crystal  space group  functional  result
ZrPt2O6  P-31m  PET-OMat-S (machine-learned potential)  modulus of rigidity (Hill average) 84.59 GPa; Young's modulus (Voigt–Reuss–Hill average) 222.0 GPa; c11 345.9 GPa; c12 169.5 GPa; c13 160.6 GPa; c33 195.6 GPa
HgSiS  Pmn21  sX-LDA  calculated energy gap 0.0 eV